First-principles data

trigonal Y2Rh12Sb7 (space group P-3) by r2SCAN -> mean Bader effective charge Q_B of Y 1.80 e, mean Bader effective charge Q_B of Rh -0.51 e, mean Bader effective charge Q_B of Sb 0.36 e
calcite-type AlBO3 (space group R-3c) by r2SCAN -> ratio of bulk to shear moduli (K/G) 1.48, longitudinal wave speed c_L 10.9 km/s, transverse sound velocity 6.52 km/s, Debye velocity 7.22 km/s, T_D 1078 K, minimum lattice thermal conductivity 3.4 W/mK
TiNiGa (space group P-6m2) by r2SCAN -> real part of the dielectric function at 633 nm 6.0, imaginary dielectric function ε_2(633 nm) 22
tetragonal Ce4UN5 (space group I4/mmm) by r2SCAN -> total magnetic moment per atom 0.1 μ_B/atom
orthorhombic SrAg2Al5 (space group Immm) by r2SCAN -> interband imaginary permittivity ε″ at 0.5 eV 29, interband imaginary permittivity ε″ at 0.75 eV 24, interband imaginary permittivity ε″ at 1 eV 18, interband imaginary permittivity ε″ at 1.25 eV 22, interband imaginary permittivity ε″ at 1.5 eV 32, interband imaginary permittivity ε″ at 2 eV 32
orthorhombic Ba3Zn4Si4 (space group Immm) by r2SCAN -> ρλ product along the least favorable axis 158 ×10⁻¹⁶ Ω m²
YAu2Sb (space group I4/mmm) by r2SCAN -> C_abs/V of a small sphere in water (400–700 nm) 16 μm²/μm³, C_abs/V of a small sphere in water (700–1350 nm) 5.0 μm²/μm³
monoclinic Na2PbUSe4 (space group P2/m) by r2SCAN+rVV10 -> electron effective mass m* 10.00 mₑ
tetragonal Hf5MnCo4 (space group P4/mmm) by r2SCAN -> saturation magnetisation μ_0M_s 0.24 T, degree of spin polarisation at the Fermi energy 62 %
trigonal KNaPtH6 (space group P312) by r2SCAN shifted to the HSE06 gap -> direct absorption edge (α = 1 μm⁻¹) 5.45 eV, calculated absorption onset relative to the band gap 0.51 eV, direct absorption edge (α = 10 μm⁻¹) 5.80 eV, direct absorption coefficient at 589 nm 0.00 per μm, ideal solar cell efficiency for a 0.5 μm thick absorber with direct absorption only 0.0 %
monoclinic Ca3PtGe3 (space group C2/m) by r2SCAN -> mean Bader effective charge Q_B of Ca 1.37 e, mean Bader effective charge Q_B of Pt -1.37 e, mean Bader effective charge Q_B of Ge -0.91 e
Rb2KRhF6 (space group Fm-3m) by r2SCAN -> shear modulus μ 16.7 GPa, Young's modulus of elasticity 44.4 GPa, Poisson's ratio 0.33, ρ_calc 4.02 g/cm^3, bulk modulus B 42.6 GPa, universal anisotropy 4.6; vs experiment: density = 4.01 g/cm³ (elpasolite, powder)
MgMoO4 (space group P2/c) by r2SCAN+SOC -> spin splitting of the valence band 0.00 meV, VB spin-splitting coefficient α 0.00 eV Å, conduction-band spin splitting Δ_c 0.00 meV, spin-splitting parameter α of the conduction band 0.00 eV Å
monoclinic PtTeCl2 (space group P21/m) by r2SCAN+rVV10 shifted to the HSE06 gap -> refractive index along the c axis at 589 nm 2.84, refractive index along the b axis at 589 nm 3.52, n(589 nm) for E ⊥ bc 3.63
Ba2Pt6AlGe (space group C2/m) by r2SCAN -> Ba 5d projected DOS at the Fermi level (states/eV per Ba atom) 0.16, Pt 5d projected DOS at the Fermi level (states/eV per Pt atom) 0.22, Al 3p projected DOS at the Fermi level (states/eV per Al atom) 0.29, Ge 4s projected DOS at the Fermi level (states/eV per Ge atom) 0.058, Ge 4p projected DOS at the Fermi level (states/eV per Ge atom) 0.36
tetragonal RbCaIBr2 (space group P4mm) by r2SCAN+rVV10 -> hull distance 46 meV per atom, crystal binding energy relative to isolated atoms 3.53 eV/atom, ρ_calc 3.48 g/cm^3, formation enthalpy with spin-orbit coupling -2.032 eV/atom
orthorhombic LaRu2AlC (space group Cmcm) by r2SCAN -> spectral extent of optical hyperbolicity 0.00 eV, average interband contribution to Im(ε) in the 800–2500 nm range 33
orthorhombic La2PtZn (space group Amm2) by r2SCAN -> real part of the dielectric function at 633 nm -7.4, imaginary dielectric function ε_2(633 nm) 12
orthorhombic LaYAg3 (space group Cmcm) by r2SCAN -> spectral extent of optical hyperbolicity 0.00 eV, average interband contribution to Im(ε) in the 800–2500 nm range 43
orthorhombic SrCu2Ga3 (space group Cmcm) by r2SCAN -> real part of the dielectric function at 633 nm 1.2, imaginary dielectric function ε_2(633 nm) 30
Ba2As2Te5 (space group P21) by r2SCAN+rVV10 -> hole band mass in a direction inclined at 3° to [001] 0.73 mₑ, m_h* (3° from a*) 0.93 mₑ, m*_h,b 4.3 mₑ
C2H6N6 (space group P21/c) by r2SCAN+rVV10 -> nearest-neighbour bond length d(H–N) 1.02 angstrom, nearest-neighbour bond length d(C–H) 1.09 angstrom, shortest N–N bond length 1.28 angstrom, nearest-neighbour bond length d(C–N) 1.34 angstrom
triclinic C10H6CrO5 (space group P-1) by r2SCAN+rVV10 -> K_0 13 GPa
orthorhombic TiFeAl (space group Pnma) by r2SCAN -> Ti 3d orbital occupancy per atom 3.0, titanium 3d band centre (filled states only, Fermi level at zero) -1.93 eV, Fe 3d orbital occupancy per atom 6.9, iron 3d band centre (filled states only, Fermi level at zero) -2.37 eV, Al 3p orbital occupancy per atom 2.5, aluminum 3p band centre (filled states only, Fermi level at zero) -3.16 eV